DFT results

* CaScRh2 in #123: OFR2 enthalpy of formation -0.64 eV/atom
* LaScIn2O6 in #148: r²SCAN atomic volume 15.1 Å³ per atom
* Mg2TiRh4In in P4/mmm: r²SCAN (remark: doubtful: the average over energy may be far from the value at the Fermi level itself, and can even change the other way) D(E) averaged from about 0.2 eV below to about 0.2 eV above EF 0.222 states/eV per atom
* MgSiPSb in #9: GGA-PBEsol (remark: doubtful) directionally averaged hole effective mass (harmonic mean) 0.258 mₑ
* KNaZr2O6 in #8: r²SCAN ε∞ (isotropic average) 3.547, directionally averaged long-wavelength refractive index 1.883
* AuCuIn4 in #123, (110) in-plane biaxial strain of +0.5%: HSE06 lowest zone-center optical phonon frequency (negative if imaginary) 64.77 cm^-1
* ordered Ba2Si0.5Ge0.5 in #166: r²SCAN theoretical density 4.217 g/cm^3, average nearest-neighbor distance 3.459 angstrom, length of lattice vector a 5.659 angstrom, cell parameter along the c axis 27.69 angstrom, Ba-site bond length averaged over the 4 nearest neighbours 3.464 angstrom
* GaSiSb in #164: GGA-PBEsol bulk elastic modulus 60 GPa